Computed values

Crystal; Space group; Case; Theory; Remark; Result
TeO₂ (amorphous); -; reaction Te-O + HF → Te-F + H-O of one molecule with one Te-O bond, mean over 3 typical bonds; rev-vdW-DF2 on r²SCAN+rVV10 geometries; "the same calculation in r2SCAN+rVV10 missed its lab check on reaction energies; a learned potential made the glass; many such bonds gave no path; at some sites the attacked bond doesn't fully break"; product-state energy with the free molecule plus empty glass as the zero of energy (negative = more stable) 0.04 eV
reaction Ni(dmap)2* → Ni(CH3N(CH3)CH2C(CH3)O)(dmap)* + H* on Ni/Si-terminated NiSi(111) precovered with 2.6 H per nm²; -; 1.54 nm² cell, dmap: 1-dimethylamino-2-propoxide; harmonic transition-state theory on RPBE//rev-vdW-DF2; "the layer rearranges into a higher form than its reference, and a lower one may exist; may be too fast, as any rise to the separated fragments isn't counted"; "log10 k_fwd (s⁻¹) at 200 °C -6.6; log10 k_fwd (s⁻¹) at 300 °C -3.2; log10 k_fwd (s⁻¹) at 400 °C -0.8; base-10 logarithm of the reaction probability per incident gas molecule at 300 °C, if not blocked by the layer -5.0"
2H-AlN; -; Al-site Ir, charge -2, spin 1, about C3v symmetry, nucleus: Ir with 4 N at 2.03 to 2.25 Å, part of the defect and with the most spin; PBEsol on HSE06 geometries; "transition-metal guests' couplings missed their lab check; the orbital term is left out, and may be large; the isotropic part lacks core polarization"; anisotropic ¹⁹³Ir hyperfine constant b (A∥ = a + 2b) -4.43 MHz
OH-terminated α-cristobalite SiO₂(101) with 4.9 OH nm⁻² as single silanols; -; reaction O-H* + Ti(NEtMe)4 → O-Ti(NEtMe)3* + HNEtMe (first ligand exchange), 1.63 nm² cell; r²SCAN+rVV10; the saddle covers only a later part of the step; "zero-point correction to the activation barrier (from the start of the path) 0.00 eV; ΔE_ZPE of the TS, referenced to infinitely separated reactants 0.07 eV"
gas-phase proton-transfer reaction Ti(CH₃O)₃F + CH₃OH → Ti(CH₃O)₄ + HF; -; -; r²SCAN-D4//ωB97X-D3(BJ); the same calculation in ωB97M-V missed its lab check on transition metals' reaction enthalpies; enthalpy change of the reaction at 298 K 48.8 kJ/mol
CH₃C(CH)CH₃(ads) → CH₃C(C)CH₃(ads) + H(ads) on RuAl(110) with mixed Al/Ru termination; -; -; RPBE//rev-vdW-DF2; -; activation energy from the adsorbed reactant 0.27 eV
reaction Ir(MeCp)(cod)* → Ir(cyclo[CCH2CH2CHCHCH2CH2CH])(MeCp)* + H* on Ir(211) precovered with 5.5 H per nm²; -; 1.82 nm² cell, cod: 1,5-cyclooctadiene; harmonic transition-state theory on RPBE//rev-vdW-DF2; "the barrier may be far too high, as the path may not begin at the reactant's lowest pose; any barrier to entering the layer is left out; may be too fast, as any rise to the separated fragments isn't counted"; base-10 logarithm of the reaction probability per incident gas molecule at 300 °C, if not blocked by the layer -16.0
wurtzite ZnO; P63mc; Ga on Zn's site next to a vacancy of O, net spin 1 μB at charge +2 and 0 μB at charge +1; r2SCAN meta-GGA; "one charge is never the lowest (negative U); the pair isn't bound at some charges; one charge would lose its carrier to a band; such energies were too low in their lab check"; "vertical emission energy for radiative electron capture at charge state +2 0.31 eV; optical ionization energy (vertical) for hole detrapping from charge +2 0.95 eV"
reaction CH3OH* → CH3* + OH* on Rh(211) precovered with 1.7 (MeCp) per nm²; -; 1.78 nm² cell; harmonic transition-state theory on r²SCAN+rVV10//rev-vdW-DF2; "the same calculation in rev-vdW-DF2 missed its lab check on clean surfaces' barriers; the layer has a lower arrangement that the search missed; a lower path, on which other bonds change too, may exist; the slab's lower magnetic state isn't used"; "log10 k_fwd (s⁻¹) at 200 °C -3.9; log10 k_fwd (s⁻¹) at 300 °C -1.1; log10 k_fwd (s⁻¹) at 400 °C 1.0; log10 of the reverse rate constant in s⁻¹ at 300 °C, per site at unit coverages -11.6; base-10 logarithm of the reaction probability per incident gas molecule at 300 °C, if not blocked by the layer -9.2"
amorphous indium zinc oxide with an atomic In:Zn ratio of 1:3; -; "In atom (bonded to 5 O; to 6 O without the defect; 2.12 Å from the defect) at an O vacancy with one H 2.5 Å away (charge -1; as H on metal; the missing O was bonded to 1 In and 3 Zn; the metals nearest to the vacant site are Zn at 1.5 Å, Zn at 1.7 Å, In at 2.1 Å, Zn at 2.1 Å and Zn at 3.1 Å)"; LAK on r²SCAN geometries; "such values missed their lab check, which had only other elements; a learned potential made the glass; it may ionize in a larger cell; metals trap two of the electrons, and in HSE06 such forms are almost never as stable as charge +1"; ¹¹⁵In NQCC (C_Q) -109 MHz
cubic diamond (C); -; substitutional Ag dopant, neutral, 3 unpaired electrons; PBEsol (partly with r²SCAN force constants) + T-matrix; "not checked against measurements; leaves out scattering by the defect's spin or reorientation; from a small supercell, whose images affect the defect strongly"; lowest-lying phonon scattering resonance frequency, phase-shift derived, sharp or broad 5.4 THz
amorphous InGaZnO₄ with an O vacancy, quenched at a rate of 270 K/ps; -; mean over sites; HISS; "a learned potential made the glass; not checked against measurements; some of its traps are shallow in r2SCAN, and may ionise in a larger cell"; "(+2/0) CTL below the CBM 0.17 eV; depth of the ε(+2/0) transition level below the CBM, after any downhill hop at each charge 0.16 eV"